[r2SCAN] Lu4Sc2Zn5Si in Cm: mean distance from Sc to its 8 nearest neighbours = 2.954 Å, mean distance from Lu to its 8 nearest neighbours = 2.954 Å